Calculated properties

Task: estimate the GGA-PBEsol result for the neutral Te vacancy (site 2 of 6) in MoSeTe3Ti (P3m1) (supercell of 36 atoms) (remark: doubtful: the cell, or its vacuum, may be too small for this result).
Answer: average DOS within approximately ±0.4 eV of the Fermi level 0.371 states/eV per atom